First-principles data

Calculations on Ni2OsTe6 in P-31m with LDA yield a compression modulus of 67 GPa.

Calculations on Dy3Ni7B2 in No. 194 with r²SCAN yield a compression modulus of 151 GPa.